Computed values

Mg₄AlSn (No. 123), (101) surface plane, 11.6 Å slab / r2SCAN / mean distance to the nearest neighbour 2.841 Å / distance between the film's outermost nuclei 9.161 Å / shortest distance between two atoms 2.781 Å
Ti₃Te₂ (No. 139), atomically thin sheet, N = 2 layers / r2SCAN+D3(BJ) / mean distance to the nearest neighbour 2.806 Å / height between the outermost atoms 14.45 Å / mean spacing of the layers 8.780 Å